Formula & Symmetry & System & Functional & Remark & Result \\
\hline
InSe & I4/mcm & - & DFT (LDA) & - & volume 25.7 Å³ per atom \\
Sb$_{3}$B$_{5}$N$_{8}$ & P3m1, no. 156 & using the Al$_{3}$B$_{5}$N$_{8}$ cell parameters & r2SCAN+D3(BJ) & - & mean nearest-neighbour distance 1.719 Å; mean radius of the first coordination shell around the antimony site 2.108 Å \\
ordered In$_{0.25}$Al$_{0.75}$N & Pm, no. 6 & under biaxial strain of +1.5% in the (001) plane & DFT-PBE & - & electron effective mass m* 0.23 m0 \\
Ta$_{2}$N$_{2}$PCl & Pc, no. 7 & - & PET-MAD-S 1.6 (machine-learned potential) & without LO-TO splitting & ω$_{max}$(Γ) 708 1/cm \\
SnGeSi2O8 & P1 & +0.8% uniaxial strain along [001] & HSE06@PBE & - & theoretical E$_{g}$ 4.78 eV \\
Pt$_{2}$Co$_{2}$GeSi$_{3}$ & Pm, no. 6 & under biaxial strain of +1.2% in the (001) plane & DFT-PBEsol & - & density of states within about 0.2 eV of the Fermi energy 0.230 states/eV per atom; strain energy per atom 3.908 meV atom⁻¹; average in-plane normal stress (+ tensile, − compressive) 3.806 GPa \\
Ir-Co compound IrCo$_{3}$ & P-6m2, no. 187 & under biaxial strain of +1% in the (0001) plane & DFT-PBEsol & - & magnetization M 1.26 Bohr magnetons per atom \\
Mn2PtNi & Pmmm & - & DFT-PBEsol & doubtful & density of states within about 0.2 eV of the Fermi energy 1.317 states/eV per atom; average v$_{F}$ 2.170 10⁵ m/s \\
Cu2TaNbO6 & R3 & - & PBE+U & - & theoretical E$_{g}$ 1.10 eV \\
Pd-Mn compound PdMn & Pm-3m, no. 221 & at 10 GPa & MS2 & - & magnetization M 2.25 Bohr magnetons per atom \\
Ag-In-Bi compound AgInBi & Imm2, no. 44 & [010] axis strained uniaxially by -2% & DFT-PBEsol & - & density of states within about 0.2 eV of the Fermi energy 0.436 states/eV per atom; average v$_{F}$ 9.429 10⁵ m/s; uniaxial stress (tension positive) -0.367 GPa \\
rubidium potassium tin oxide (RbKSn$_{2}$O$_{3}$) & R-3m, no. 166 & under biaxial strain of +0.5% in the (0001) plane & DFT-PBE & - & volume 24.2 Å³ per atom \\
ordered Ta$_{0.5}$Nb$_{0.5}$C & C2/m, no. 12 & [001] axis strained uniaxially by -0.8% & DFT-PBEsol & - & density of states within about 0.2 eV of the Fermi energy 0.347 states/eV per atom; strain energy per atom 1.187 meV atom⁻¹; uniaxial stress (tension positive) -4.004 GPa \\
CCr$_{2}$ & P-3m1, no. 164 & - & DFT-PBE & - & volume 9.8 Å³ per atom \\
AgCuNiSn & Pmn21 & - & DFT-PBE & - & density of states within about 0.2 eV of the Fermi energy 0.441 states/eV per atom \\
Au-Cu-In compound AuCuIn & P6$_{3}$/mmc, no. 194 & - & SevenNet-0 (machine-learned potential) & - & volume 17.3 Å³ per atom \\